{"compound": "NaBiTiO4", "space_group": "Pbcm", "method": "r2SCAN+rVV10", "minimum VB1–VB2 splitting over states near the VBM [eV]": 0.00, "effective hole mass m_h* along the direction of smallest mass [m₀]": 1.24, "energy separation between the VBM and the opposite-spin valence band edge [eV]": 0.00, "separation ΔE between the top valence band and the next lower band at the hole band edge [eV]": 0.29}
{"compound": "Ba4Hf3O9F2", "space_group": "P4/nmm", "method": "r2SCAN+rVV10", "minimum VB1–VB2 splitting over states near the VBM [eV]": 0.00, "effective hole mass m_h* along the direction of smallest mass [m₀]": 1.20, "energy separation between the VBM and the opposite-spin valence band edge [eV]": 0.00, "separation ΔE between the top valence band and the next lower band at the hole band edge [eV]": 0.00}
{"compound": "K2Ba3Hf2O5ClF5", "space_group": "P4mm", "method": "r2SCAN+rVV10", "minimum VB1–VB2 splitting over states near the VBM [eV]": 0.27, "effective hole mass m_h* along the direction of smallest mass [m₀]": 1.22, "energy separation between the VBM and the opposite-spin valence band edge [eV]": 0.00, "separation ΔE between the top valence band and the next lower band at the hole band edge [eV]": 0.27}
{"compound": "Cu3GaAl8O15", "space_group": "P1", "method": "r2SCAN meta-GGA", "minimum VB1–VB2 splitting over states near the VBM [eV]": 0.06, "effective hole mass m_h* along the direction of smallest mass [m₀]": 2.83, "separation ΔE between the top valence band and the next lower band at the hole band edge [eV]": 0.07}